Computed values

Task: estimate the hybrid DFT (HSE06) result for the K₃VO₄ (100) surface (space group I4̄2m, no. 121) (13.9 Å film).
Answer: γ_surf 0.36 J m⁻²

Q: What does WC give for the (11-20) surface of AlNbC2 (space group R-3m) (7.8 Å film)?
A: The theoretical band gap Eg is 0.00 eV.

Task: estimate the SG4 result for the Zr₄AuAg (110) surface (space group P4/mmm, no. 123) (4.6 Å film).
Answer: electronic density of states near the Fermi level (within about 0.2 eV) 1.397 states/eV per atom

Q: What does DFT (PBEsol) give for P substituting for Si (site 2 of 3) in a sheet of Ge2Si3C5 (1 in 12)?
A: The electronic density of states near the Fermi level (within about 0.4 eV) is 0.115 states/eV per atom.